Formula, Case, Method, Remark, "Adsorption energy of the reactant in the initial state, negative when bound [eV]", Product energy with respect to the separated reactants [eV]
mono-Cl-terminated Si(100)-(2×1) (one Cl bonded to each dimer atom), "etch step (*Si)2SiCl2 + HCl(g) → (*Si)SiCl3 + *SiH (HCl breaking the Si-Si back bond; once the site has reacted with 1 HCl), 1.18 nm² cell", RPBE//r2SCAN+rVV10, not checked against measurements; includes the strain of a crowded layer, 0.05, 0.20